Simulation summary

Task: estimate the PET-OMat-S (machine-learned potential) result for ordered Sc0.5In0.5N (Pm, no. 6) (-1.5% uniaxial strain parallel to [100]).
Answer: energy relative to the unstrained structure 2.466 meV/atom and uniaxial stress σ (positive in tension) -4.308 GPa

Q: What does LDA (VWN) give for TaNbP2 (P3m1)?
A: The ⟨v_F⟩ is 2.233 10⁵ m/s.

Q: What does rSCAN give for ordered Zr0.25Hf0.75O2 (C222, no. 21) (remark: doubtful: it includes the strain energy of another functional's geometry)?
A: The heat of formation is -3.77 eV/atom.

Task: estimate the HSE06 result for MgAgAs-type PtTiGe.
Answer: calculated bandgap energy 1.65 eV

Q: What does PBE give for Al10CoMo (R-3, no. 148)?
A: The near-Fermi-level density of states (DOS, window half-width ≈ 0.4 eV) is 0.468 states/eV per atom.

Q: What does PBEsol give for a freestanding sheet of MoO3 (biaxial in-plane strain ε = +1.5%) (remark: doubtful: the result may have an error that comes from the set-up or the analysis)?
A: The CBM effective mass is 0.77 m0.

Q: What does rigid-ion Morse (force field) give for SnGeSi2O8 (Imm2) (+2% biaxial strain in the (010) plane)?
A: The cell volume per atom is 9.8 Å^3/atom.

Q: What does rigid-ion Morse (force field) give for TiSnBa2O6 (P4/mmm, no. 123) (under biaxial strain of -0.8% in the (001) plane)?
A: The energy relative to the unstrained structure is 1.440 meV/atom and the ⟨σ_∥⟩ (tension positive) is -2.183 GPa.

Task: estimate the LAK result for VTi3HfN5 (Cm, no. 8).
Answer: near-Fermi-level density of states (DOS, window half-width ≈ 0.2 eV) 0.377 states/eV per atom

Task: estimate the BLYP result for NiPdCoFe (Pmmm, no. 47) (+3% uniaxial strain parallel to [010]).
Answer: near-Fermi-level density of states (DOS, window half-width ≈ 0.2 eV) 0.736 states/eV per atom, spin polarization ratio near the Fermi energy -63.43 % and largest local spin magnetic moment μ_spin 2.907 μB

Task: estimate the PBEsol result for ZrSiO4 (Cmmm, no. 65).
Answer: lowest optical phonon frequency at Γ (imaginary shown as negative) 133.9 cm⁻¹

Q: What does PBE give for InNaTe2 (I4/mcm, no. 140) (1 GPa)?
A: The CBM effective mass is 0.23 m0.

Q: What does PBE give for MoW5N6 (P-6m2, no. 187)?
A: The near-Fermi-level density of states (DOS, window half-width ≈ 0.4 eV) is 0.527 states/eV per atom.

Experiment gives unstrained La2O3 (P-3m1) an electronic permittivity of 4 (from refractive index squared) and a refractive index of 1.89 (at 2000 nm).
Q: What does PBEsol give for hexagonal La2O3 (P-3m1, no. 164) (under biaxial strain of -3% in the (11-20) plane)?
A: The lowest optical phonon frequency at Γ (imaginary shown as negative) is 109.8 cm⁻¹, the mean electronic dielectric constant ε_∞ is 4.945 and the direction-averaged n(0) is 2.224.

Task: estimate the optB88-vdW result for Bi3Sn2Ag3Au7 (P3m1, no. 156) (6 GPa).
Answer: cell volume per atom 22.2 Å^3/atom

Task: estimate the PET-OMat-S (machine-learned potential) result for B3As3N8 (Pm).
Answer: cell volume per atom 10.0 Å^3/atom

Task: estimate the rev-vdW-DF2 result for a freestanding sheet of NaSbSeTe (uniaxial strain ε_xx = +1.2%, x ∥ shortest lattice vector).
Answer: ionisation energy 5.07 eV

Q: What does PBE+D3(BJ) give for InTe (P63/mmc, no. 194) (under biaxial strain of -3.6% in the (0001) plane)?
A: The out-of-plane strain normal to (0001) is 2.007 %.

Q: What does rigid-ion Morse (force field) give for ordered BaZr0.5Ti0.5O3 (Amm2, no. 38) (under biaxial strain of -1% in the (100) plane) (remark: doubtful)?
A: The cell volume per atom is 13.7 Å^3/atom.

Q: What does PBEsol give for W2CSi (R-3m, no. 166) (4.5 GPa)?
A: The cell volume per atom is 12.3 Å^3/atom.

Q: What does PBEsol give for GeSi3C4 (Pmm2) (remark: without LO-TO splitting)?
A: The top zone-centre optical mode is 849 cm⁻¹.

Q: What does PBEsol give for CdSiN2 (P3m1, no. 156)?
A: The cell volume per atom is 12.1 Å^3/atom.

Task: estimate the PBEsol result for ordered Si0.125Ge0.875 (P-43m, no. 215).
Answer: cell volume per atom 22.6 Å^3/atom

Q: What does vdW-DF2 give for ordered Hf0.25Ti0.75 (Imm2, no. 44) (+2.4% uniaxial strain parallel to [100])?
A: The near-Fermi-level density of states (DOS, window half-width ≈ 0.2 eV) is 1.214 states/eV per atom, the ⟨v_F⟩ is 2.436 10⁵ m/s, the energy relative to the unstrained structure is 3.514 meV/atom and the uniaxial stress σ (positive in tension) is 2.022 GPa.